Computed values

## *Hf(NH3)Cl3 → *Hf(NH2)Cl3 + *H on the Hf/N-terminated HfN(100) facet
optB88-vdW//rev-vdW-DF2 results
remark: this method puts whole depositions too far uphill
reaction energy at infinite separation of the adsorbed species: -1.81 eV

## surface reaction H2(ad) → 2 H(ad) on Ru(0001) with coadsorbed PF3 (2.9 nm⁻²), cell cross-section 1.02 nm^2
rev-vdW-DF2 results
remark: not checked against measurements
reaction energy at infinite separation of the adsorbed species: -0.64 eV

## *AlHF2 → *AlF2 + *H on the Al/Ru-terminated RuAl(110) facet
optB88-vdW//rev-vdW-DF2 results
remark: this method puts whole depositions too far uphill
reaction energy at infinite separation of the adsorbed species: 0.17 eV

## bare Rh(111), reaction NMe2* → NMe* + CH3* (ligand's decomposition on a metal; following HNMe2 → NMe2* + H), 0.99 nm² cell
r2SCAN+rVV10 results
remark: not checked against measurements; r2SCAN+rVV10's magnetism here may be an artefact
reaction energy: -0.15 eV
energy of reaction to the product, lowest-energy site found: -0.41 eV

## the reaction AlH2(dmap)* → AlH(dmap)* + H* on Al-terminated NiAl(100), dmap: 1-dimethylamino-2-propoxide
rev-vdW-DF2 results
remark: this method puts whole depositions too far uphill
reaction energy at infinite separation of the adsorbed species: 0.15 eV

## 1,5-cyclooctadiene ligand loss from CuO(cod)* on Cu(111), leaving CuO* and cod* on the surface, cod: 1,5-cyclooctadiene
rev-vdW-DF2 results
remark: this method puts whole depositions too far uphill
reaction energy at infinite separation of the adsorbed species: 1.11 eV

## step CH3OH* → CH2OH* + H* on hfac-precovered Ir(211) (1.6 hfac/nm²), 1.82 nm² cell, hfac: hexafluoroacetylacetonate
optB88-vdW//rev-vdW-DF2 results
remark: not checked against measurements
reaction energy at infinite separation of the adsorbed species: -0.39 eV

## otherwise clean germanium (001)-(2×1) surface, reaction PHC(CH3)3* → PC(CH3)3* + H* (decomposition of an adsorbed fragment; the group's H moves to a surface Ge atom that is three or more bonds from its site, and its P atom bonds to a surface Ge atom that is two bonds from its site) at the two atoms of one dimer (Ge-PHC(CH3)3 and Ge-H), periodic surface cell, 2.56 nm²
rev-vdW-DF2//r2SCAN+rVV10 results
remark: not checked against measurements
reaction energy: 0.30 eV
energy of reaction to the product, lowest-energy site found: 0.17 eV